Simulation summary

compound	space group	functional	remark	energy of mixing from Li2O and Na2O in the P42/mnm structure [meV/atom]
Li7 Na1 O4	Imm2, #44	RPA@r²SCAN	doubtful: the cell and its end members may not have kept one structure	28.89